Computed values

| crystal | space group | case | method | remark | result |
|---|---|---|---|---|---|
| PdGeS₃ | - | substitutional gold on the palladium site in a sheet, 1-in-4 replacement | DFT (PBEsol) | doubtful | total magnetic moment per cell 0.474 Bohr magnetons; maximum site-projected spin moment 0.135 Bohr magnetons |
| rhombohedral ordered In₀.₅Ga₀.₅P(112̄0) slab | R3̄m | 9.9 Å thick | WC | - | conduction band minimum below the vacuum level 4.01 eV |
| monoclinic Rb₂Be₈AsP₅ | P2/m | - | hybrid DFT (HSE06) | - | calculated energy gap 1.19 eV |
| orthorhombic ZnTiN₂ | Pna2₁ | substitutional indium on the titanium site, 1-in-8 replacement | vdW-DF-cx | doubtful: it includes the strain energy of another functional's geometry | energy of substitution 5.79 eV |